First-principles data

According to r²SCAN, the (001) surface of Na2IrO4 in C2/m (15.7 Å film) has a magnetic moment per atom of 0.14 μB per atom.
At the GGA-PBEsol level, AgAuPdSn₂ in P3m1, no. 156 shows a cell volume per atom of 20.1 A^3/atom.
According to LAK, the (11-20) surface of InAl4P4As in R3m (7.9 Å film) has a computed energy gap of 1.96 eV.
At the GGA-PBEsol level, the GaInScZr(110) surface in P4mm, no. 99 (slab thickness = 6.5 Å) shows a surface energy σ of 1.33 J/m^2.